Task: estimate the r2SCAN on HSE06 geometries result for Al on La's site next to Al on La's site in hexagonal La2O3 (P-3m1) (charge +1, spin 1/2, about C1 symmetry, nucleus: La with 7 O at 2.35 to 2.88 Å, 2.75 Å from the atom with the most spin, mean of 2 alike) (remark: the isotropic part lacks core polarization).
Answer: isotropic HFCC for lanthanum-139 -16.6 MHz and axial component T of the ¹³⁹La A-tensor (A∥ = a_iso + 2T) -0.98 MHz